Calculated properties

DFT (r2SCAN) run on tetragonal Pt2Mn3 (space group P4/mmm), same cell size and shape as Mn3Ni2 (remark: doubtful: it relaxed to a cell whose proportions differ from the given one's by over 8%) finished: density of states within about 0.2 eV of the Fermi energy = 0.550 states/eV per atom, DOS spin polarization near EF = -28.44 %, maximum spin magnetic moment on a single atom = 3.989 μB